Simulation summary

- MgCd2S3 in P63mc, In substituting for Cd (site 2 of 2), 1 in 12: PBEsol (remark: doubtful: the moment doesn't fit the electron count, so bands are partly filled on this k-mesh) net spin moment of the cell 0.778 μB, largest spin moment on one atom 0.230 μB
- GeSiO4 in Cmmm, #65, (010)-oriented surface, 9.2 Å film: PBEsol+D3(BJ) (remark: doubtful: it includes the strain energy of another functional's geometry) surface energy 1.71 J/m²